Simulation summary

a calculation of the electrons' pair interaction (RPA screening on LDA's bands, with Morel-Anderson retardation) run on rock-salt VC (Fm-3m) finished: Coulomb pseudopotential μ* for a phonon energy of 25 meV = 0.11
a calculation of the electrons' pair interaction (RPA screening on LDA's bands, with Morel-Anderson retardation) run on Sc3Se2S2 (C2/m) finished: Coulomb pseudopotential μ* for a phonon energy of 25 meV = 0.10
a calculation of the electrons' pair interaction (RPA screening on LDA's bands, with Morel-Anderson retardation) run on Y8C3N (R-3m) finished: Coulomb pseudopotential μ* for a phonon energy of 25 meV = 0.22